monoclinic Sn2Pt2S3Se5 (Pm)
functional: rVV10
avg. interlayer spacing: 5.676 Å

monoclinic Bi2InSb3Te9 (Cm)
functional: PBE+D3(BJ)
avg. interlayer spacing: 9.954 Å

monoclinic WMoSTe3 (Cm)
functional: PBE+D3(BJ)
avg. interlayer spacing: 6.740 Å

monoclinic W2SeTe3 (Pm)
functional: PBE+D3(BJ)
avg. interlayer spacing: 6.761 Å

monoclinic NbW2S6 (Cm)
functional: PBE+D3(BJ)
avg. interlayer spacing: 5.891 Å

monoclinic Sn3Ge5S3Se5 (Pm)
functional: rev-vdW-DF2
avg. interlayer spacing: 11.11 Å

MoReS2Se2 (Cm)
functional: PBE+D3(BJ)
avg. interlayer spacing: 6.241 Å

monoclinic TaMoSe4 (Cm)
functional: PBE+D3(BJ)
avg. interlayer spacing: 6.195 Å

monoclinic Sc4SeTe5 (Cm)
functional: rVV10
avg. interlayer spacing: 10.10 Å

monoclinic WMo2Re2S10 (Cm)
functional: PBE+D3(BJ)
avg. interlayer spacing: 5.990 Å

monoclinic Zr2HfSnTe8 (P2/m)
functional: PBE+D3(BJ)
avg. interlayer spacing: 6.492 Å

monoclinic SbVSe4 (P2/m)
functional: PBE+D3(BJ)
avg. interlayer spacing: 5.596 Å

monoclinic CuFeI4 (P2/m)
functional: rev-vdW-DF2
avg. interlayer spacing: 6.598 Å

monoclinic Bi2SbGaTe6 (Cm)
functional: rev-vdW-DF2
avg. interlayer spacing: 10.11 Å

claudetite (arsenic trioxide)
functional: PBE+D3(BJ)
avg. interlayer spacing: 6.399 Å

monoclinic Zr2SnPtS8 (C2/m)
functional: r²SCAN+D3(BJ)
avg. interlayer spacing: 5.815 Å

Hf2VSe6 (C2/m)
functional: PBE+D3(BJ)
avg. interlayer spacing: 5.996 Å

MoReS4 (Cm)
functional: PBE+D3(BJ)
avg. interlayer spacing: 5.999 Å

monoclinic MoReS2Te2 (Cm)
functional: PBE+D3(BJ)
avg. interlayer spacing: 6.372 Å

Hf2ZrSe6 (C2/m)
functional: PBE+D3(BJ)
avg. interlayer spacing: 6.062 Å

monoclinic SnPtS4 (C2/m)
functional: PBE+D3(BJ)
avg. interlayer spacing: 5.310 Å

monoclinic Ta2PdSe6 (C2/m)
functional: r²SCAN+D3(BJ)
avg. interlayer spacing: 6.186 Å

ZrTiN2Cl2 (P2/m)
functional: PBE+D3(BJ)
avg. interlayer spacing: 9.084 Å

monoclinic AlCl3 (aluminum chloride) (C2/m)
functional: PBE+D3(BJ)
avg. interlayer spacing: 5.811 Å